DFT results

Task: estimate the r2SCAN-D4/SMD//B3LYP-D4 result for the aqueous cleavage of the Ge-O bond of Ge(OGeH3)(OH)2-OGeH3 (a cluster model of GeO2) by acid hydrolysis with H3O⁺ (3 further explicit waters, etchant at 1 mol/L, associative path) (remark: this method missed its lab check; in ωB97M-V/SMD it lies below a neighboring minimum, so is no barrier from that side; probably too high, as the hydronium must stay beside the bond).
Answer: ΔG(separated reactants → TS2) at 25 °C (H transfer) 36.6 kJ mol⁻¹

Task: estimate the HSE06 ΔSCF on r2SCAN+rVV10 geometries result for a surface Zn atom (bonded to 2 O and F, and to F of the adsorbate; 2.7 Å below the adsorbate-free surface's top heavy atom) beside reacted F2 (split into 2 × F (on Zn)) on fluorinated wurtzite ZnO(10$\bar{1}$0) (F coverage 11.9 nm⁻²) (coverage 0.75 per nm²) (remark: its lab check passed, but had no case like this; the surface is metastable, as it has a lower form; its calibration, in a metal, may not carry over; other products may be lower).
Answer: Zn 2p3/2 binding energy (referenced to the vacuum level of the adsorbate-free surface, calibrated to one measured line) 1029.07 eV

Task: estimate the rev-vdW-DF2 result for CH3 adsorbed on Al-terminated θ-CuAl2(001) precovered with 3.8 (Cp) per nm² (1.83 nm² cell) (remark: the surface itself rearranges; the search may have missed a lower arrangement of the layer).
Answer: minimum bond length from adsorbed-species carbon to surface aluminum 1.99 Å and longest C-H bond length in the adsorbate 1.10 Å

Task: estimate the rev-vdW-DF2//r2SCAN+rVV10 result for NH$_2$ adsorbed on a clean amorphous Al$_2$O$_3$ surface (coverage 0.90 per nm², intact) (remark: not checked against measurements; one small patch, and a learned potential made the glass).
Answer: adsorption energy (negative if bound) -1.80 eV

Task: estimate the r2SCAN+rVV10//rev-vdW-DF2 result for solid Mg2(C8H11N2)2(tBu)2 (C8H11N2 has SMILES CC(C)N=Cc1ccc[n-]1) (molecular crystal, space group P-1, 1 formula unit per primitive cell) (remark: the same calculation in rev-vdW-DF2 missed its lab check on differences between like compounds; melting and decomposition are ignored).
Answer: log10 of the vapor pressure in Pa at 25 °C -8.0, log10 of the vapor pressure in Pa at 125 °C -1.5, log10 of the vapor pressure in Pa at 175 °C 0.7, log10 of the vapor pressure in Pa at 225 °C 2.5 and T$_{sub}$ at a vapor pressure of 1 Torr 487 K

Q: What does r2SCAN+rVV10 give for a Pb adatom on Cu(111)?
A: The shortest distance to an Cu atom at the most stable adsorption site is 2.67 Å, the elevation above the unadsorbed surface's outermost atom at the energetically lowest site is 2.19 Å, the q$_{Bader}$ at the most stable adsorption site is 0.40 e, the absolute Hirshfeld spin moment of the adatom at its most stable site is 0.00 Bohr magnetons and the E$_{hcp}$ − E$_{fcc}$ is 0.034 eV.

Task: estimate the PBEsol + harmonic transition-state theory on rescaled r2SCAN geometries and vibrations result for migration of the I interstitial in PtAl$_2$ (space group Fm$\bar{3}$m) (at rest I takes a site of Pt and pushes that atom out, under 1 bar each of HI and H2, as if the solution stayed dilute and no compound formed) (remark: not checked against measurements; the lowest interstitial has a host atom off its site, which may take a high barrier to reach; in the undisturbed crystal it would dissolve less, bind to vacancies much more strongly and perhaps move faster).
Answer: log₁₀ of the permeability Φ (atoms m⁻¹ s⁻¹) at 100 °C -40.6, log₁₀ of the permeability Φ (atoms m⁻¹ s⁻¹) at 400 °C -14.5 and log₁₀ of the permeability Φ (atoms m⁻¹ s⁻¹) at 800 °C -2.4

Task: estimate the DFT-r2SCAN result for an N dangling bond (backed by three Ga) with added H near the interface of HfO2 on GaN(0001) (1.3 Å into the GaN from interface 2, the N face, (000-1), of GaN against HfO2) (remark: one site in one model; a lower structure may be missing; not checked against measurements).
Answer: ΔE(passivation) with H$_2$ molecules as the source or sink of atoms, for ε$_F$ at midgap in GaN (negative values exothermic) -1.65 eV

Q: What does harmonic transition-state theory on optB88-vdW//rev-vdW-DF2 give for Al(CH$_3$)$_3$(ads) → Al(CH$_3$)$_2$(ads) + CH$_3$(ads) on Al$_3$Ta(110) (Al termination, Cl precoverage 8.6 nm⁻²) (1.4 nm² cell) (remark: the same calculation in rev-vdW-DF2 missed its lab check on clean surfaces' barriers; the layer has a lower arrangement that the search missed; the surface itself rearranges; counts from the reactant's rearranged layer; the top may be too high, as its layer is in a higher form than the reactant's; may include a further rebuilding of the surface; any barrier to entering the layer is left out; only an estimate, as no saddle converged)?
A: The log10 of the reactive sticking coefficient at 300 °C, neglecting site blocking by the layer is -7.1.

Q: What does RPBE on rescaled rev-vdW-DF2 geometries give for Hf in place of one Ru atom 4.2 Å below the Al/Ru-terminated RuAl(110) surface (remark: the same calculation in rev-vdW-DF2 missed its lab check on pure metals)?
A: The substitution energy E$_{sub}$ (Hf on the Ru site, elemental solid reference states) is 0.22 eV.

Q: What does transition-state theory on r2SCAN+rVV10 with RPBE's prefactor give for a single Ir adatom at a close-packed step of Ni(100) (remark: this method missed its lab check on barriers; the adatom is metastable, as it's lower once it enters or rearranges the surface)?
A: The Γ$_{hop}$ per path on the terrace at 25 °C is 3.7e-08 s⁻¹, the Γ$_{hop}$ per path on the terrace at 100 °C is 0.00035 s⁻¹, the Γ$_{hop}$ per path on the terrace at 250 °C is 12 s⁻¹ and the Γ$_{hop}$ per path on the terrace at 400 °C is 4000 s⁻¹.

Task: estimate the DD-r2SCAN result for Cu replacing Ge (CuGe) in argutite (GeO$_2$) (net spin 4 μB at charge +1 and 3 μB at charge 0).
Answer: donor level (0/+) above E$_v$ 0.73 eV and donor level (0/+) below E$_c$ 4.27 eV

Q: What does LAK on r2SCAN geometries give for an O atom (bonded to 3 In and 1 Zn; 3.51 Å from the defect) at an O vacancy with one H 2.3 Å away (charge -1; as H on metal; the missing O was bonded to 2 In and 2 Zn; the metals nearest to the vacant site are Zn at 1.6 Å, In at 1.8 Å, Zn at 1.9 Å, In at 2.3 Å and Ga at 3.4 Å) in InGaZnO$_4$ (amorphous, quench rate = 270 K/ps) (remark: such values missed their lab check; a learned potential made the glass; it may ionize in a larger cell; metals trap two of the electrons, and in HSE06 such forms are almost never as stable as charge +1)?
A: The C_Q (e²qQ/h) of ¹⁷O is 2.97 MHz.

Q: What does DFT-PBEsol give for the band of the bend of OH bonded to Si (mixed with the Si-O stretch of O bonded to Hf and Si; one mode per cell) at the reacting site after the step O-Hf(OMe)3* → O-HfH(OMe)2* + H2C=O (earlier: Hf(OMe)4 monomer binds at O-H and loses OMe as MeOH) on (101)-oriented alpha-cristobalite SiO$_2$ with 4.9 Q3 Si-OH surface sites per nm² (1.6 nm² cell) (remark: such values missed their lab check in r2SCAN+rVV10; another conformer than in r2SCAN+rVV10; the product may have lower forms)?
A: The wave number (harmonic) is 1023 cm^-1.

Task: estimate the DFT-HSE06 result for the P-P pair (PSi–PSi) in HfSiO$_4$ (space group I4$_1$/amd) (charge -1, spin 1/2, about C1 symmetry, nucleus: O with 1 P at 1.72 Å and 2 Hf at 2.11 to 2.12 Å, 1.72 Å from the atom with the most spin, the lower in isotropic coupling's size of 2 such) (remark: this charge is never the stable one).
Answer: isotropic ¹⁷O hyperfine constant A$_{iso}$ -45.6 MHz, axial component of the ¹⁷O hyperfine tensor, (A∥ − A$_{iso}$)/2 -14.3 MHz, ¹⁷O quadrupole coupling constant -3.82 MHz, EFG asymmetry (V$_{xx}$ − V$_{yy}$)/V$_{zz}$ 0.50, spin-up minus spin-down electron count in the atom's Voronoi cell 0.096 electrons and s-projected spin magnetization within the atom's PAW sphere 0.005 electrons

Task: estimate the r2SCAN+rVV10 with HSE06 band edges result for Ta in an interstitial position (Ta$_{i}$) in stibnite Sb$_2$S$_3$ (remark: a lower state may be missing; unreliable, as a larger cell changes the relaxation energy greatly).
Answer: lattice relaxation energy for hole capture by the +3 charge state 0.82 eV

Q: What does PBEsol on rescaled r2SCAN geometries give for one carbon atom introduced into the amorphous Ta$_{50}$N$_{32}$O$_{18}$ structure (in one cell, at the most stable site, with nearby atoms Ta 2.13, Ta 2.17, Ta 2.17, Ta 2.18, Ta 2.38, Ta 2.41 Å away, without zero-point energy) (remark: not checked against measurements; a most stable site has a host atom moved to another place, and a lower one may have been missed; a learned potential made the glass)?
A: The per-atom solution energy at the ground-state site, relative to diamond is -0.52 eV.

Task: estimate the DFT-HSE06 result for Si replacing O (SiO) in cubic Sc$_2$O$_3$ (space group Ia$\bar{3}$) (remark: a charge may not be stable; the host's gap may be too narrow).
Answer: acceptor level (−/0) above E$_v$ 4.88 eV, acceptor level (−/0) below E$_c$ 0.84 eV, double acceptor level (2−/−) above E$_v$ 4.92 eV and double acceptor level (2−/−) below E$_c$ 0.79 eV

Task: estimate the DFT-r2SCAN result for O trapped at a vacancy of C in VC (space group Fm-3m) (remark: not checked against measurements; run without spin, though r2SCAN would give the crystal moments).
Answer: log₁₀(N$_{vac}$/N$_{host}$) for a trapped O fraction of 0.5 at T = 100 °C -40.9, log₁₀(N$_{vac}$/N$_{host}$) for a trapped O fraction of 0.5 at T = 400 °C -22.4 and log₁₀(N$_{vac}$/N$_{host}$) for a trapped O fraction of 0.5 at T = 800 °C -13.8

Task: estimate the DFT-HSE06 result for a Ga vacancy near the interface of pseudomorphic In0.5Ga0.5As on InP(001) (5.2 Å into the In0.5Ga0.5As from interface 1, at a site bonded to 4 As) (remark: one site in one model; a metastable level; the defect moves or rebonds away from this site; this method missed its lab check).
Answer: thermodynamic charge transition level ε(+3/+2) referenced to the In$_{0.5}$Ga$_{0.5}$As valence band maximum 0.16 eV, distance below the In$_{0.5}$Ga$_{0.5}$As CBM of the Fermi level at which charge states +3 and +2 have equal formation energy 0.35 eV, thermodynamic charge transition level ε(+3/+2) referenced to the InP valence band maximum 0.63 eV and distance below the InP CBM of the Fermi level at which charge states +3 and +2 have equal formation energy 0.69 eV

Q: What does harmonic transition-state theory on RPBE//rev-vdW-DF2 give for the reaction Rh(hfac)(CO)2* → Rh(CO)2* + hfac* on Rh(111) (hfac: hexafluoroacetylacetonate) (remark: a ligand is bound by another atom than usual)?
A: The common logarithm of the rate constant of the back reaction in s⁻¹ per site, at 300 °C and unit coverages is 6.3.

Task: estimate the r2SCAN+rVV10 result for the reaction Ti-O + H2 → Ti-H + H-O of one molecule with one Ti-O bond in amorphous SrTiO3 (at one 1.99 Å bond picked as typical, with the attacked Ti bonded to 5 O, and the leaving O to 2 Ti and 2 Sr at angles of 86°, 97° and 101° to the bond, with the molecule beside it, before it reacts) (remark: a learned potential made the glass).
Answer: Bader charge on the attacked Ti atom 2.22 e, Bader charge q(O) of the leaving atom -1.30 e, q$_{Bader}$(attacking H of the molecule) -0.03 e and net Bader charge on the transferring H 0.01 e

Q: What does ωB97M-V/C-PCM//B3LYP-D4 give for the aqueous cleavage of the Si-O bond of Si(OH)3-OB(OH)3⁻ (a cluster model of borosilicate glass) by water (helped by NH3) (3 further explicit waters, etchant at 1 mol/L, an alternative to the lowest path found, associative path) (remark: this method missed its lab check)?
A: The activation free energy at 25 °C (largest rise from the reactants or any earlier minimum) is 69.9 kJ mol⁻¹.

Q: What does RPBE//r2SCAN+rVV10 give for the reaction O-Hf(C5H5)(NMe2)2* + H2O → O-Hf(C5H5)(NMe2)(OH)* + HNMe2 (co-reactant's ligand exchange; following O-H* + HfCp(NMe2)3 → O-Hf(C5H5)(NMe2)2* + HNMe2; the grafted Hf is bonded to two O and one OH of the surface) on hydroxylated monoclinic ZrO$_2$(001) with 7.5 bridging OH/nm² (1.07 nm² cell) (remark: not checked against measurements)?
A: The adsorption energy before reaction (negative if bound) is -0.21 eV, the ΔE$_{rxn}$ from the separated reactants to the separated products is -1.20 eV, the overall reaction energy at the best site found, separated reactants to separated products is -2.03 eV, the reaction energy from separated reactants to adsorbed products, before desorption is 0.07 eV and the ΔE$_{des}$ of the gaseous product is -1.26 eV.